First-principles data

(010) MgN5Ti4 surface (Immm), t_film = 8.4 Å by r2SCAN → mean distance to the nearest neighbour 2.038 Å, distance between the film's outermost nuclei 6.548 Å, shortest distance between two atoms 1.942 Å